DFT results

When a C interstitial defect in monoclinic HfO2 (net spin 0 μB at charge 0 and 1 μB at charge -1, in a metastable form at charge -1) is calculated with HSE06 hybrid DFT (remark: one charge is never the lowest (negative U); such energies were too low in their lab check), the Franck-Condon photoionization energy for electron release from charge -1 is 3.22 eV.